Calculated properties

According to rev-vdW-DF2, the point defect $\mathrm{P_{S}}$ (site 1 of 2) in TaS$_{2}$H in No. 160 (substitution level 1/14) (remark: doubtful: the moment doesn't fit the electron count, so bands are partly filled on this k-mesh) has a theoretical widest gap near the Fermi level of 1.576 eV and a theoretical gap between filled and empty levels of 0.000 eV. According to TASK, the point defect $\mathrm{Ti_{Sc}}$ in ScNi$_{2}$AsO$_{6}$ in No. 146 (substitution level 1/4) has a theoretical widest gap near the Fermi level of 1.977 eV. According to hybrid DFT (HSE06), the point defect $\mathrm{Be_{i}}^{×}$ in BeCdSe$_{2}$ in No. 115 (32-atom simulation cell) has a theoretical widest gap near the Fermi level of 1.497 eV and a theoretical gap between filled and empty levels of 1.497 eV. According to hybrid DFT (HSE06), RbAgC$_{2}$ in No. 123 has a theoretical widest gap near the Fermi level of 3.607 eV and a theoretical gap between filled and empty levels of 3.607 eV. According to r2SCAN+rVV10, Ga substituting for Zn (site 1 of 2) in MgHgZn2Te4 in I-4 (1 in 8) has a theoretical widest gap near the Fermi level of 1.047 eV and a theoretical gap between filled and empty levels of 0.000 eV. At the DD-r2SCANH level, Cs2K2HgAs2 in R-3m shows a theoretical widest gap near the Fermi level of 1.841 eV and a theoretical gap between filled and empty levels of 1.841 eV. According to HSE06+D3(BJ), the point defect $\mathrm{v_{S}}^{×}$ (site 6 of 7) in Hf$_{2}$Sn$_{2}$S$_{7}$Se in No. 6 (24-atom simulation cell) has a theoretical widest gap near the Fermi level of 0.793 eV and a theoretical gap between filled and empty levels of 0.793 eV. According to DD-r2SCANH, the point defect $\mathrm{v_{N}}^{×}$ (next to 1 Ga and 3 In) in ScIn$_{3}$GaN$_{5}$ in No. 160 (30-atom simulation cell) has a theoretical widest gap near the Fermi level of 1.318 eV and a theoretical gap between filled and empty levels of 0.000 eV. According to DFT (r2SCAN), the point defect $\mathrm{Sn_{Ga}}$ (next to 3 As and 1 P) in Ga$_{3}$AlPAs$_{3}$ in No. 25 (substitution level 1/12) has a theoretical widest gap near the Fermi level of 1.134 eV and a theoretical gap between filled and empty levels of 0.000 eV. At the hybrid DFT (HSE06) level, the point defect $\mathrm{v_{Cl}}^{×}$ in a sheet of cadmium dichloride (36-atom simulation cell) shows a theoretical widest gap near the Fermi level of 3.031 eV, a theoretical gap between filled and empty levels of 1.090 eV, a net spin moment of the cell of 1 μB and a largest spin moment on one atom of 0.063 μB. At the hybrid DFT (HSE06) level, the point defect $\mathrm{La_{Ca}}^{×}$ in CaLaPTe in No. 160 (28-atom simulation cell) shows a theoretical widest gap near the Fermi level of 1.163 eV and a theoretical gap between filled and empty levels of 0.000 eV. At the DFT (r2SCAN) level, the point defect $\mathrm{S_{Te}}$ (site 2 of 2) in Ba$_{4}$SeTe$_{3}$ in No. 47 (substitution level 1/12) shows a theoretical widest gap near the Fermi level of 2.022 eV and a theoretical gap between filled and empty levels of 2.022 eV. At the HSE06+D3(BJ) level, HfTiS3Se in P-1 (remark: doubtful: a reported test of magnetic order or of stability may not show what is said of it) shows a theoretical widest gap near the Fermi level of 0.642 eV and a theoretical gap between filled and empty levels of 0.642 eV. At the DFT (PBEsol) level, Pb8Hf4Ti4SeO23 in P1 shows a theoretical widest gap near the Fermi level of 2.260 eV and a theoretical gap between filled and empty levels of 2.260 eV. At the BLYP level, the point defect $\mathrm{Mo_{W}}$ in bismuth tungsten oxide in No. 41 (substitution level 1/4) shows a theoretical widest gap near the Fermi level of 2.345 eV and a theoretical gap between filled and empty levels of 2.345 eV. According to PBE0, thallium tetracyanoborate in No. 15 has a theoretical widest gap near the Fermi level of 7.350 eV and a theoretical gap between filled and empty levels of 7.350 eV. At the HSE06+D3(BJ) level, Bi5SbS4Te5 in P1 shows a theoretical widest gap near the Fermi level of 0.941 eV and a theoretical gap between filled and empty levels of 0.941 eV. At the hybrid DFT (HSE06) level, In$_{16}$PoS$_{15}$Se$_{8}$ in No. 8 shows a theoretical widest gap near the Fermi level of 2.376 eV and a theoretical gap between filled and empty levels of 2.376 eV. At the BLYP level, a neutral Y-on-Sc antisite (site 1 of 3) in YScN2 in C2 (36-atom cell) shows a theoretical widest gap near the Fermi level of 0.202 eV and a theoretical gap between filled and empty levels of 0.202 eV. According to mBJ, MgBe$_{2}$Se$_{3}$ in No. 9 has a theoretical widest gap near the Fermi level of 3.708 eV and a theoretical gap between filled and empty levels of 3.708 eV. At the DFT (r2SCAN) level, the point defect $\mathrm{v_{Na}}^{×}$ in NaICl$_{2}$ in No. 166 (28-atom simulation cell) shows a theoretical widest gap near the Fermi level of 1.835 eV and a theoretical gap between filled and empty levels of 0.000 eV. According to r2SCAN+D3(BJ)-ATM, Si substituting for As (site 1 of 2) in InGa5P3As3 in Pmm2 (1 in 6) has a theoretical widest gap near the Fermi level of 1.050 eV and a theoretical gap between filled and empty levels of 0.000 eV. According to B1WC, γ-magnesium orthogermanate has a theoretical widest gap near the Fermi level of 4.924 eV and a theoretical gap between filled and empty levels of 4.924 eV. Experiment gives Mg2GeO4 (spinel, Fd-3m) an optical gap of 5.1 eV (film, spectroscopic ellipsometry). According to r2SCAN+rVV10, a neutral In-on-Sb antisite (site 3 of 5) in InSb5Te9 in P3m1 (45-atom cell) has a theoretical widest gap near the Fermi level of 0.208 eV and a theoretical gap between filled and empty levels of 0.208 eV.